Simulation summary

[rev-vdW-DF2//PBE0-D3(BJ)] gas-phase reaction cyclo[C(CH2CH3)CH2CH2CH2CH] → cyclo[C(CH2CH3)CHCH2CHCH] + H2 (remark: the same calculation in ωB97M-V missed its lab check on main-group barriers): activation enthalpy at 298 K (one step) = 208.5 kJ/mol
[DFT-r2SCAN] amorphous In-Zn oxide (In:Zn = 2:1), O atom (bonded to 3 In and 1 Zn; 3.24 Å from the defect) at interstitial H (charge -1; as a hydroxyl; nearest metals In at 2.6 Å, Zn at 2.7 Å, In at 2.7 Å, In at 2.7 Å and Zn at 2.8 Å) (remark: such values missed their lab check; a learned potential made the glass; it may ionize in a larger cell; metals trap two of the electrons, and in HSE06 such forms are almost never as stable as charge +1): quadrupole coupling C_Q of ¹⁷O = -3.26 MHz, field-gradient asymmetry η = 0.71
[r2SCAN + spin-orbit coupling] C11b MoGe₂, structure optimized with r2SCAN: mean Fermi velocity = 5.38 ×10⁵ m/s
[LAK on r2SCAN geometries] a-In–Ga–Zn–O with cation ratio In:Ga:Zn = 1:2:1, In atom (bonded to 6 O at 2.09 to 2.47 Å), pristine structure from quench run 3 (remark: such values missed their lab check, which had only other elements; a learned potential made the glass; the sign means little, as η is near 1): quadrupole coupling C_Q of ¹¹⁵In = -118 MHz
[PBEsol at r2SCAN's lattice] Si, O_Si, charge +1, C2v symmetry, local vibrational mode: the 2nd highest of 2: harmonic wavenumber (64-site cell, one k-point) = 535 cm-1
[B2GP-PLYP-D3(BJ)//ωB97X-D3(BJ)] gaseous RuBr4, name: ruthenium tetrabromide (remark: not checked against measurements; a ground state's spin is unsure): adiabatic electron affinity = 3.52 eV, anion vertical detachment energy = 4.27 eV
[DFT-r2SCAN] Ni diffusion along the Σ5 (310)[001] symmetric tilt grain boundary in fcc Cu (remark: this method missed its lab check): energy of the substitutional Ni above the most stable state of Ni there = 0.00 eV, energy of the pair of substitutional Ni and a vacancy on Cu sites above the most stable state of Ni there = 0.69 eV, energy of the Ni interstitial or interstitialcy above the most stable state of Ni there = 0.30 eV
[ωB97X-D3(BJ)] the gas-phase reaction Si(CH3)3(NHSi(CH3)3) + SiF(OSiH3)3 → SiF(CH3)3 + Si(CH3)3(NHSi(OSiH3)3), second reactant: a molecular model of a fluoride; surface modeled: silica: Si-N distance (reacting bond in the first reactant) = 1.73 Å, Si-N Mayer bond order (reacting bond in the first reactant) = 1.08, Hirshfeld charge on the Si at the reaction site in the first reactant = 0.42 e, Si-F distance (reacting bond in the second reactant) = 1.58 Å, Si-F Mayer bond order (reacting bond in the second reactant) = 1.22, Hirshfeld charge on the Si at the reaction site in the second reactant = 0.63 e
[r2SCAN ΔSCF] amorphous InGaZnO₄ with a low mass density of 5.53 g cm⁻³, O atom (neighbours Ga at 1.85 Å (which has 4 O), In at 2.07 Å (4 O), In at 2.16 Å (5 O); 2.84 Å from the defect) at an O vacancy (charge +2; the missing O was bonded to 1 In, 1 Ga and 1 Zn; nearest metals Ga at 1.8 Å, Zn at 1.8 Å, In at 2.2 Å, Zn at 2.8 Å and Zn at 3.3 Å) (remark: not checked against measurements; a learned potential made the glass; without the cell's charged background, about 0.2 eV higher per unit of positive charge): core-level O 1s binding-energy shift (relative to its element's mean in the defect-free film) = -0.02 eV
[B2GP-PLYP-D3(BJ)//ωB97X-D3(BJ)] removal of one bromine atom from an isolated RhOBr molecule to leave RhO (remark: not checked against measurements): bond dissociation energy at 0 K = 2.84 eV
[LDA on r2SCAN+rVV10 geometries] wurtzite Al₀.₇₅Sc₀.₂₅N(0001) thin-film capacitor with its top and bottom Cr(111) electrodes shorted together, abrupt-interface single-domain slab with 8 cation planes, minority cations forming ordered zigzag chains, film lattice imposed in plane on bcc Cr (remark: not checked against measurements; the electrode is strained by up to 7.1%; an electrode reconstructed; sensitive to spin): out-of-plane electric field in the film (negative if it opposes the polarization) = 0.2 MV/cm
[ωB97M-V/SMD//B3LYP-D4] third intermediate in the aqueous cleavage of the Si-N bond of Si(NH2)2F-NHSiH3 (a cluster model of silicon nitride) by HF, 4 further explicit waters, etchant at 1 mol/L, associative path; at this point: adduct: Si-N Wiberg bond order (bond to the leaving group) = 0.65, intrinsic atomic orbital charge on the central Si = 1.84 e, intrinsic atomic orbital charge on the leaving N = -1.20 e, Si-O Wiberg bond order (new bond) = 0.55